DFT results

C₇H₉ClO₃ (space group P2₁) by r2SCAN+rVV10 → electron density of states mass 13 m_e, effective density of conduction states at 300 K 1.2e+21 per cm³, distance to the next conduction band 0.00 eV, hole mass 36 m_e, hole density of states mass 14 m_e, effective density of valence states at 300 K 1.3e+21 per cm³
Y4Ni10Ga21 (space group C2/m) by r²SCAN → plasma frequency 3.63 eV, rms Fermi velocity 5.22 ×10⁵ m/s, resistivity times mean free path 20.6 ×10⁻¹⁶ Ω m², lowest plasma frequency 1.76 eV, highest plasma frequency 5.51 eV, resistivity times mean free path along best axis 9.37 ×10⁻¹⁶ Ω m²
RhTlCs₂Br₆ (space group Fm3̄m) by r2SCAN+rVV10 → electron density of states mass 4.5 m_e, effective density of conduction states at 300 K 2.4e+20 per cm³, distance to the next conduction band 0.00 eV, hole mass 3.8 m_e, hole density of states mass 14 m_e, effective density of valence states at 300 K 1.3e+21 per cm³
RhCoAs (space group Pnma) by r²SCAN → electrons per atom (filled shells, Co 3d) 7.9, band centre from the Fermi level (filled shells, Co 3d) -2.08 eV, electrons per atom (filled shells, Rh 4d) 8.3, band centre from the Fermi level (filled shells, Rh 4d) -2.78 eV, electrons per atom (filled shells, As 4s) 1.5, band centre from the Fermi level (filled shells, As 4s) -13.01 eV